Compound	Method	Remark	log10 kb (s⁻¹ per site, unit coverages) at 300 °C
the reaction SiI2* → SiI* + I* on Si-terminated TaSi2(10-12)	harmonic transition-state theory on RPBE//rev-vdW-DF2	the surface itself rearranges	6.4